trigonal Zr3PtS6Se2 in P3m1, (0001) in-plane biaxial strain of -4.5%, no out-of-plane cell relaxation by B3PW91 → computed direct band gap 2.140 eV
monoclinic AgCu8 in C2/m by EAM (force field) → total-energy difference E − E_P-31m -4.38 meV/atom
rhombohedral Cd5Hg2S7 in R3m by SevenNet-l3i5 (machine-learned potential) → formation energy from the elements -0.50 eV per atom
Mg6Te5Se in C2/m by HSE06 (remark: doubtful) → hole conductivity effective mass (directional harmonic mean) 0.534 mₑ